DFT results

Q: What does DFT-r2SCAN give for an O vacancy with added H and F near the interface of amorphous SiO2 on amorphous InGaZnO4 (model 2) (5.7 Å into the amorphous SiO2 from interface 1) (remark: one site in one model; not checked against measurements)?
A: The binding energy (positive if bound) relative to a free H atom and a free F atom (charge 0 before and after) is 8.26 eV, the binding energy (positive if bound) relative to a free H atom and a free F atom (Fermi level at the VBM of amorphous InGaZnO4) is 6.70 eV, the binding energy (positive if bound) relative to a free H atom and a free F atom (Fermi level at mid-gap of amorphous InGaZnO4) is 8.21 eV and the binding energy (positive if bound) relative to a free H atom and a free F atom (Fermi level at the CBM of amorphous InGaZnO4) is 8.26 eV.

Task: estimate the r2SCAN-D4//ωB97X-D3(BJ) result for the gas-phase ion-pair formation e⁻ + Mn(MeCp) → Mn⁺ + MeCp⁻ + e⁻ (remark: not checked against measurements).
Answer: thermochemical threshold E_th(0 K) 8.20 eV

Q: What does HSE06 on r2SCAN geometries give for an O atom (bonded to 1 Ga and 3 Zn; 2.96 Å from the defect) at interstitial H (charge -1; as H on metal; nearest metals Zn at 1.7 Å, Zn at 1.7 Å, Zn at 2.8 Å, Ga at 2.8 Å and Zn at 3.1 Å) in amorphous Ga-Zn mixed oxide with a molar Ga-to-Zn ratio of 1:2 (remark: such values missed their lab check; a learned potential made the glass; usually not the lowest form at this charge)?
A: The C_Q(¹⁷O) is -2.21 MHz.

Task: estimate the scalar-relativistic r2SCAN result for an isolated pair of neutral S and Sn atoms (lowest electronic state found, the interaction energy over the bare nuclei's repulsion) (remark: not checked against measurements).
Answer: screening function of the repulsive pair potential at 0.6 Å 0.0451, screening function of the repulsive pair potential at 0.7 Å 0.0316, screening function of the repulsive pair potential at 0.8 Å 0.0217, screening function of the repulsive pair potential at 0.9 Å 0.0152, screening function of the repulsive pair potential at 1 Å 0.0108 and screening function of the repulsive pair potential at 1.1 Å 0.00784